An O atom (bonded to 1 In, 1 Ga and 1 Zn; 3.57 Å from the defect) at interstitial H (charge +1; as a hydroxyl; nearest metals In at 2.5 Å, Zn at 2.5 Å, Zn at 2.8 Å, In at 2.9 Å and In at 3.0 Å) in amorphous In-Ga-Zn oxide (In:Ga:Zn = 3:2:1) was studied in r2SCAN (remark: such values missed their lab check; a learned potential made the glass), where its quadrupole coupling C_Q of ¹⁷O equals 5.76 MHz and its field-gradient asymmetry η equals 0.12.
An O atom (bonded to 4 Zn; 2.68 Å from the defect) at interstitial H (charge +1; as a hydroxyl; nearest metals Zn at 2.3 Å, Zn at 2.5 Å, Ga at 2.6 Å, Zn at 2.8 Å and Zn at 2.9 Å) in non-crystalline Ga-Zn oxide of metal composition Ga:Zn = 1:2 was studied in LAK on r2SCAN geometries (remark: such values missed their lab check; a learned potential made the glass), where its quadrupole coupling C_Q of ¹⁷O equals -1.86 MHz.
Within HSE06 on r2SCAN geometries, an O atom (bonded to 1 In and 2 Ga; to 2 In and 2 Ga without the defect; 1.93 Å from the defect) at an O vacancy (charge +2; the missing O was bonded to 2 In and 1 Ga; nearest metals In at 2.0 Å, Ga at 2.1 Å, In at 2.7 Å, Zn at 3.1 Å and Ga at 3.1 Å) in amorphous In-Ga-Zn oxide (In:Ga:Zn = 4:1:1) (remark: such values missed their lab check; a learned potential made the glass; the sign means little, as η is near 1) is found to have a quadrupole coupling C_Q of ¹⁷O of -4.10 MHz.
Within r2SCAN, an O atom (bonded to 2 In and 1 Ga; 2.75 Å from the defect) at an O vacancy holding one H (charge +1; as H on metal; the missing O was bonded to 3 In and 1 Ga; nearest metals In at 2.0 Å, In at 2.1 Å, Ga at 2.4 Å, In at 2.6 Å and In at 3.8 Å) in non-crystalline In-Ga oxide of metal composition In:Ga = 1:1 (remark: such values missed their lab check; a learned potential made the glass) is found to have a quadrupole coupling C_Q of ¹⁷O of 4.91 MHz and a field-gradient asymmetry η of 0.52.